First-principles data

[PBEsol] Bi2ZnF12, oxygen-on-fluorine substitution (site 2 of 6) in a sheet, 8.33% O doping (remark: doubtful): electron affinity = 8.96 eV
[HSE06+D3] nickel dioxide in P6_3mc, hexagonal, nanosheet, layer count 3: electron affinity = 6.84 eV